First-principles data

Q: What does DFT (r2SCAN) give for the (001) face of Zr3SiO8 (I-42m) (terminated by 2 O, with 2 Zr beneath, from the bulk band edges)?
A: The electron affinity is 3.43 eV.

Task: estimate the hybrid DFT (HSE06) result for the (103) face of tellurium tetrafluoride (P2_12_12_1) (terminated by a half layer of F, with F (out of TeF3), a half layer of Te2F2, TeF2 (out of TeF3), 2 F, 2 F, a half layer of F and 2 F beneath, from the bulk band edges).
Answer: electron affinity 3.28 eV

Q: What does DFT (r2SCAN) give for the (010) face of strontium metaborate (Pbcn) (terminated by 2 O, with 2 B beneath, from the bulk band edges)?
A: The electron affinity is 1.20 eV.

Task: estimate the hybrid DFT (HSE06) result for the (100) surface of Ag2Cu(NO3)4 (P-1) (ending in half a plane of O over NO (out of NO3) and O, from the bulk band edges).
Answer: electron affinity 5.01 eV

Q: What does hybrid DFT (HSE06) give for the (101) face of PbFCl-type NdSeF (Nd-terminated, with F beneath, from the bulk band edges) (remark: 4f levels left out)?
A: The electron affinity is 3.45 eV.

Task: estimate the r2SCAN+U+rVV10 result for the (001) face of MnMo2F12 (P-1) (F-terminated, with F and F beneath, from the bulk band edges).
Answer: electron affinity 5.97 eV

Task: estimate the hybrid DFT (HSE06) result for the (010) surface of Ho2Cu(SO4)2(TeO3)2 (P-1) (ending in O over O and Te, from the bulk band edges) (remark: 4f levels left out).
Answer: electron affinity 4.02 eV

Q: What does DFT (r2SCAN) give for the (100) surface of CoP2 (P21/c) (ending in P over Co, from the bulk band edges)?
A: The electron affinity is 4.64 eV.

Task: estimate the r2SCAN+rVV10 result for the (10-2) face of potassium hydrogen oxalate (P2_1/c) (O-terminated, with C beneath, from the bulk band edges).
Answer: electron affinity 3.28 eV

Q: What does hybrid DFT (HSE06) give for the (101) surface of Sr8Bi4OF2 (I4/mmm) (ending in half a plane of SrO over Sr, from the bulk band edges)?
A: The electron affinity is 1.38 eV.

Q: What does r2SCAN+rVV10 give for the (110) face of AgMg2InTe4 (I-42m) (AgInTe2-terminated, with Mg2Te2 beneath, from the bulk band edges)?
A: The electron affinity is 4.05 eV.

Task: estimate the DFT (r2SCAN) result for the (110) face of Cu2Al2TeSe3 (C2) (Se-terminated, with Al beneath, from the bulk band edges).
Answer: electron affinity 3.82 eV